Q: What does transition-state theory on optB88-vdW//r²SCAN+rVV10 give for the reaction C3H7Cl2Si* + H2 → C3H8Cl2Si + H* at a full inhibitor layer of trichloro(propyl)silane (bound by Si(nPr)Cl3 + H* → SiC3H7Cl2* + HCl; 2.7 per nm²) on a-Al$_{2}$O$_{3}$ with a surface OH coverage of 7.2 per nm² (1.11 nm² surface unit cell, gas-phase pressure of 10 Pa) (remark: r2SCAN+rVV10 missed its lab check on layers' densities and losses; one patch of a glass that a learned potential made; other bonds change too; the slab has a lower form)?
A: The Arrhenius activation energy of desorption of the gaseous product (250 °C) is 1.01 eV and the log10 of the rate constant of desorption of the gaseous product in s⁻¹ (250 °C) is 8.6.

Q: What does transition-state theory on rev-vdW-DF2//r²SCAN+rVV10 give for the reaction O-H* + SiMe3(NEt2) → O-SiMe3* + HNEt2 (SiMe3(NEt2) = (diethylamino)trimethylsilane) on amorphous SiO2 with 4.1 OH per nm² (1.45 nm² cell, gas at 10 Pa) (remark: not checked against measurements; one patch of a glass that a learned potential made; the reference surface relaxed to a lower form; the slab has a lower form)?
A: The Arrhenius activation energy of desorption of the gaseous product (250 °C) is 0.39 eV and the log10 of the rate constant of desorption of the gaseous product in s⁻¹ (250 °C) is 12.9.

Q: What does transition-state theory on r²SCAN+rVV10 give for the reaction [C4H9S]* + HfCp2Cl2 → Cl* + [C4H9S]Hf(C5H5)2Cl (HfCp2Cl2 = dichlorobis(cyclopentadienyl)hafnium) at a full inhibitor layer of butanethiol (bound by BuSH + OH* → C4H9S* + H2O; 3.3 per nm²) on a-HfO$_{2}$ with a surface OH coverage of 6.7 per nm² (1.19 nm² surface unit cell, gas-phase pressure of 10 Pa) (remark: not checked against measurements; one patch of a glass that a learned potential made; the separated products may be too high; with estimated vibrations)?
A: The Arrhenius activation energy of desorption of the gaseous product (250 °C) is 0.83 eV, the log10 of the prefactor of desorption of the gaseous product in s⁻¹ (250 °C) is 20.6 and the log10 of the rate constant of desorption of the gaseous product in s⁻¹ (250 °C) is 12.6.

Task: estimate the transition-state theory on optB88-vdW//r²SCAN+rVV10 result for the reaction N-H* + Ru(EtCp)(dmpd) → N-Ru(EtCp)* + Hdmpd (Ru(EtCp)(dmpd) = (2,4-dimethylpentadienyl)(ethylcyclopentadienyl)ruthenium) at a full inhibitor layer of acetic acid (bound by AcOH + NH2* → C2H3O2* + NH3; 4.3 per nm²) on NH$_{2}$/NH-terminated amorphous Si$_{3}$N$_{4}$ (4.3 NH$_{2}$/nm², 4.3 NH/nm²) (1.16 nm² surface unit cell, gas-phase pressure of 10 Pa) (remark: not checked against measurements; its edge-sharing tetrahedra may be unusually reactive; one patch of a glass that a learned potential made; the slab has a lower form; with estimated vibrations).
Answer: Arrhenius activation energy of desorption of the gaseous product (250 °C) 1.00 eV and log10 of the rate constant of desorption of the gaseous product in s⁻¹ (250 °C) 10.4

Task: estimate the transition-state theory on HSE06-D3(BJ)//r²SCAN+rVV10 result for the reaction O-H* + Ru(EtCp)2 → O-Ru(EtCp)* + EtCpH (Ru(EtCp)2 = bis(ethylcyclopentadienyl)ruthenium) at a full inhibitor layer of acetic acid (bound by AcOH + OH* → C2H3O2* + H2O; 4.1 per nm²), less one molecule per cell, on a-TiO$_{2}$ with a surface OH coverage of 4.1 per nm² (1.46 nm² surface unit cell, gas-phase pressure of 10 Pa) (remark: not checked against measurements; one patch of a glass that a learned potential made; the separated products may be too high; with estimated vibrations).
Answer: Arrhenius activation energy of desorption of the gaseous product (250 °C) 1.81 eV and log10 of the rate constant of desorption of the gaseous product in s⁻¹ (250 °C) 0.8

Q: What does transition-state theory on ωB97M-V//r²SCAN+rVV10 give for the reaction Mo(cht)(CO)3 → Mo(cht)(CO)2* + CO (Mo(cht)(CO)3 = tricarbonyl(cycloheptatriene)molybdenum) on AlN(0001), with NH2 on three in four of the top Al atoms and NH3 on the rest (1.00 nm² cell, gas at 10 Pa) (remark: not checked against measurements; the polar slab has an unscreened field)?
A: The Arrhenius activation energy of desorption of the gaseous product (250 °C) is 0.13 eV and the log10 of the rate constant of desorption of the gaseous product in s⁻¹ (250 °C) is 12.4.

Task: estimate the transition-state theory on HSE06-D3(BJ)//r²SCAN+rVV10 result for the reaction O-H* + HfCp2Me2 → O-Hf(C5H5)2Me* + CH4 (HfCp2Me2 = bis(cyclopentadienyl)dimethylhafnium) on a-Ta$_{2}$O$_{5}$ with a surface OH coverage of 4.7 per nm² (1.27 nm² surface unit cell, gas-phase pressure of 10 Pa) (remark: not checked against measurements; one patch of a glass that a learned potential made; the slab has a lower form).
Answer: Arrhenius activation energy of desorption of the gaseous product (250 °C) 0.15 eV and log10 of the rate constant of desorption of the gaseous product in s⁻¹ (250 °C) 11.6

Task: estimate the transition-state theory on optB88-vdW//r²SCAN+rVV10 result for the reaction C3H9OSi* + H* → C3H10OSi at a full inhibitor layer of (dimethylamino)trimethylsilane (bound by SiMe3(NMe2) + H* → SiC3H9* + C2H7N; 3.4 per nm²) on a-InGaZnO$_{4}$ with a surface OH coverage of 6.9 per nm² (surface cell area 1.16 nm²) (remark: r2SCAN+rVV10 missed its lab check on layers' densities and losses; one patch of a glass that a learned potential made; the slab has a lower form).
Answer: Arrhenius activation energy of desorption of the gaseous product (250 °C) 1.47 eV and log10 of the rate constant of desorption of the gaseous product in s⁻¹ (250 °C) 3.8

Q: What does transition-state theory on HSE06-D3(BJ)//r²SCAN+rVV10 give for the reaction O-H* + Hf(MeCp)2Me2 → O-Hf(MeCp)2Me* + CH4 (Hf(MeCp)2Me2 = dimethylbis(methylcyclopentadienyl)hafnium) on amorphous WO$_{3}$, OH coverage 4.1 nm⁻² (native WOx model) (1.46 nm² surface unit cell, gas-phase pressure of 10 Pa) (remark: not checked against measurements; one patch of a glass that a learned potential made)?
A: The Arrhenius activation energy of desorption of the gaseous product (250 °C) is 0.09 eV and the log10 of the rate constant of desorption of the gaseous product in s⁻¹ (250 °C) is 12.4.

Q: What does transition-state theory on r²SCAN+rVV10 give for the reaction C2H3O2* + H2O → AcOH + OH* at a full inhibitor layer of acetic acid (bound by AcOH → C2H3O2* + ½ H2; 5.6 per nm²) on pristine TiN(100) (1.78 nm² surface unit cell, gas-phase pressure of 10 Pa) (remark: this method missed its lab check on layers' densities and losses)?
A: The Arrhenius activation energy of desorption of the gaseous product (250 °C) is 0.91 eV, the log10 of the prefactor of desorption of the gaseous product in s⁻¹ (250 °C) is 17.6 and the log10 of the rate constant of desorption of the gaseous product in s⁻¹ (250 °C) is 8.9.